MnFe₃ in R-3m, +2.4% uniaxial strain along [0001]; SCAN (remark: doubtful: the run may have ended in a false, metastable or unconverged electronic or spin state); magnetic moment per atom 1.88 μB/atom
MnFe₁₁Ir₄ in Pm-3m, +1.6% biaxial strain in the (001) plane, other dimensions held; GGA-PBEsol; magnetic moment per atom 2.18 μB/atom
hexagonal CdTe, +1.5% shear strain between [0001] and [11-20]; GLLB-SC; me* 0.08 m₀; vs observed: unstrained CdTe (cubic, F-43m): electron mass 0.096 m_e
ordered Mg₀.₄Cd₀.₂Zn₀.₄Se in I-4m2; r²SCAN; me* 0.16 m₀
NiCuAl in Imma, at 3 GPa; HSE06; calculated electronic band gap 0.00 eV
C6Br6 in P21/c, on the lattice of C6I6; HSE06+D3; calculated electronic band gap 3.79 eV
ZrTl₆ in Fm-3m; HSE06; ΔHf 0.09 eV per atom
V2S5 in P21/m, -0.5% uniaxial strain along [010]; rev-vdW-DF2; average DOS within approximately ±0.4 eV of the Fermi level 0.247 states/eV per atom; elastic strain energy 0.195 meV per atom; axial stress under uniaxial loading (tensile positive) -0.589 GPa
V₆CrMn in Cmmm; PET-OMat-S (machine-learned potential); Hill-averaged shear modulus GH 42.93 GPa; VRH-averaged elastic modulus E 120.0 GPa; Voigt-Reuss-Hill Poisson ratio ν_VRH 0.397; longitudinal sound velocity vl (polycrystalline) 6.126 km s⁻¹; aggregate shear-wave velocity VS 2.528 km s⁻¹; θD from the mean sound velocity 364.6 K
Rb₂KAg₃Sb₂ in R-3m, +2% biaxial strain in the (10-10) plane; PBEsol+D3; calculated electronic band gap 1.38 eV
ZrTa₃C₄ in C2/m, -1.6% uniaxial strain along [100]; vdW-DF-cx; average DOS within approximately ±0.2 eV of the Fermi level 0.299 states/eV per atom
ZnSe in P63/mmc; MS2 (remark: doubtful: it includes the strain energy of another functional's geometry); relative energy E_rel vs. the P63mc (form 1) polymorph 302.3 meV per atom
Sc5Pt4Hg in P4/mmm; MS-PBEl; average DOS within approximately ±0.2 eV of the Fermi level 0.544 states/eV per atom
NiCo₆Ag in P4/mmm; GGA-PBEsol; magnetic moment per atom 1.33 μB/atom
ordered Tl₂Se₀.₅S₀.₅ in R-3m; MACE-MPA-0 (machine-learned potential); single-crystal elastic constant C44 6.13 GPa; Voigt-Reuss-Hill Poisson ratio ν_VRH 0.302; longitudinal sound velocity vl (polycrystalline) 1.722 km s⁻¹; aggregate shear-wave velocity VS 0.917 km s⁻¹; θD from the mean sound velocity 93.48 K
Ga₇N₂P₂As₃ in Cm; GGA-PBEsol; volume 18.1 Å3/atom